DFT results

Compound	Symmetry	Functional	Result	measured
LiLuMg$_{2}$Si$_{2}$	No. 164	a learned potential, quasi-harmonic to first order, on a structure that the potential relaxed and DFT didn't	MLIP-predicted CLTE at T = 300 K, averaged over the three axes 16.8 10⁻⁶/K; MLIP-predicted mode-averaged Gruneisen parameter at T = 300 K 1.65; MLIP-predicted isochoric thermal pressure coefficient at 300 K 3.26 MPa/K; axial thermal expansivity along a at T = 300 K using a machine-learned force field 16.0 10⁻⁶/K; b-axis CTE at 300 K (ML potential) 16.0 10⁻⁶/K; α$_{c}$ (300 K, MLIP) 18.4 10⁻⁶/K	-
Li2ZnIn	F-43m	r2SCAN+rVV10	magnetic moment per atom 0.00 Bohr magnetons per atom	-
PdO$_{2}$	No. 136	r²SCAN	D$_{calc}$ 7.16 g cm⁻³; formation energy ΔE$_{cp}$ relative to the most competing phases 46 meV atom⁻¹; N(E$_{F}$) 0.67 per eV per atom	density 7.44 g/cm³ (rutile, powder, pycnometric)
(NO$_{2}$F)(ClF$_{5}$)	No. 8	r2SCAN+rVV10	mean atomic volume 13.2 A^3/atom	-
Rb$_{2}$ZrSnTe$_{4}$	No. 15	r2SCAN, of the electrons alone, at long wavelengths	refractive index n 2.708; birefringence 0.814	-
ThPd$_{2}$	No. 63	r²SCAN	D$_{calc}$ 11.88 g cm⁻³; formation energy ΔE$_{cp}$ relative to the most competing phases 30 meV atom⁻¹; cohesive energy 5.60 eV per atom; N(E$_{F}$) 0.59 per eV per atom	-
TaNbO$_{4}$Cl$_{2}$	No. 11	r2SCAN+rVV10	formation energy per atom -2.60 eV per atom	-
RbCo2As2	I4/mmm	r²SCAN	magnetic moment per atom 0.00 Bohr magnetons per atom	-
KCu$_{2}$As$_{2}$	No. 139	PBEsol with the coupling to phonons	electronic specific heat coefficient γ 4.59 mJ/(mol K²)	-
W$_{4}$Tc	No. 87	r²SCAN	mean atomic volume 15.6 A^3/atom	-
NaSr$_{4}$Nb$_{3}$O$_{12}$	No. 148	r²SCAN	formation energy per atom -3.11 eV per atom	-
K$_{3}$TlF$_{6}$	No. 201	r²SCAN	formation energy per atom -2.64 eV per atom	-
KFeSe2	I-4m2	r²SCAN	magnetic moment per atom 0.00 Bohr magnetons per atom	-
Li2SnSiS4	I-42m	r2SCAN+rVV10, averaged at 300 K	average effective mass of holes 0.55 m₀	-
LiIr$_{3}$CuZn	No. 174	GGA-PBEsol	e-ph-limited resistivity at 300 K, minimised over current direction 17.78 μΩ·cm; electrical resistivity anisotropy ratio (max/min) 3.49; ρ$_{ph}$(77 K) from Ziman's resistivity formula 4.03 μΩ·cm; phonon-limited temperature coefficient of resistivity α (300 K) 0.36 % per K; electron mean free time in the Drude model at 300 K 7.2 fs; plasma frequency (PBEsol) 5.40 eV	-
CaMg$_{2}$	No. 194	isotropic Eliashberg theory in PBEsol	superconducting critical temperature T$_{c}$ from the isotropic Eliashberg equations 0.0 K	-